{"compound": "6-atom Co cluster on the β-Si3N4(10-10) surface with NH2 and NH groups at 4.5 and 4.5 per nm², respectively", "system": "putative global minimum, unreacted with the surface", "method": "PBEsol", "remark": "the same calculation in r2SCAN+rVV10 missed its lab check; may include a change of the surface itself; an atom lies within the surface", "binding energy per atom against isolated adatoms (positive if bound) [eV]": 2.46}
{"compound": "4H-silicon carbide", "space_group": "P63mc, hexagonal", "system": "Ge_{Si}-S_{C} complex, on the C h site and the Si h site, net spin polarization 1 μB in the +1 charge state and 0 μB in the 0 charge state", "method": "DD-r2SCAN + one-dimensional multiphonon theory with HSE06 coupling", "remark": "the pair isn't bound at some charges; near or past the s-wave limit, so it only shows fast capture; such values missed their lab check badly, and real capture can be far faster", "direct multiphonon capture cross-section at 300 K (electron capture at charge +1) [cm²]": 1.7e-13}
{"compound": "the reaction Ru(EtCp)2* + O* → Ru(cyclo[C(CH2CH3)CCHCHCH])(EtCp)* + OH* on Ru(10-15) precovered with 5.9 O per nm²", "system": "1.69 nm² cell", "method": "rev-vdW-DF2", "remark": "the search may have missed a lower arrangement of the layer", "C-H distance in the transition state (breaking bond) [Å]": 1.40, "H-O distance in the transition state (forming bond) [Å]": 1.35, "magnitude of the transition state's imaginary frequency (rigid slab) [cm-1]": 1560, "net Bader charge on the adsorbate in the transition state [e]": -0.70, "zero-point correction to the forward barrier [eV]": -0.11}
{"compound": "germanium impurity at the CSL Σ9 (221)[1-10] symmetric tilt boundary in fcc rhodium", "system": "1 solute atom per 0.87 nm²", "method": "r2SCAN", "remark": "only its sign was checked against measurements; the host has moments that may be an artifact", "Rice-Wang change in the work of separation per solute atom (negative if embrittling) (solute at its most stable site on either fracture surface) [eV]": -0.97, "change in the work of separation per area (solute at its most stable site on either fracture surface) [J/m²]": -0.18}